DFT results

titanium ruthenium tin silicide Ti₂Ru₄SnSi (#123) by HSE → calculated band gap 0.7 eV
Ca12SiC23 (Pm) by r2SCANh → calculated band gap 2.1 eV
gamma-MoNa₂O₄ by an optimally tuned hybrid with spin-orbit coupling → calculated band gap 7.2 eV; vs experiment: MoNa2O4 (Fd-3m): optical gap = 4.57 eV (absorption edge from [F(R)hv]^2 plot, UV-Vis diffuse reflectance)
WO2 (R3m) by r2SCAN+D4 → calculated band gap 1.2 eV
potassium barium telluride K₂Ba₂Te₃ (#199) by HSE → calculated band gap 3.0 eV
rhodium vanadium oxide RhVO₄ (#109) by HSE → calculated band gap 1.4 eV
cesium scandium selenide Cs₃Sc₄Se₈ (#166) by r2SCAN+rVV10 → calculated band gap 0.0 eV
Ta₅₅Sb₈Se₁₀ (#5) by r²SCAN → calculated band gap 0.0 eV
calcite-type MgCO₃ by HSE → calculated band gap 7.2 eV
TcZr₇Pb₇BaO₂₄ (#146) by HSE → calculated band gap 3.2 eV
Zn₂SF₂ (#137) by DD-r2SCANH with spin-orbit coupling → calculated band gap 4.6 eV
La₂₃TcO₄₇S (#6) by HSE → calculated band gap 2.5 eV